Ag2ClH [R-3m, no. 166]; r2SCAN meta-GGA; me*: 0.16 m0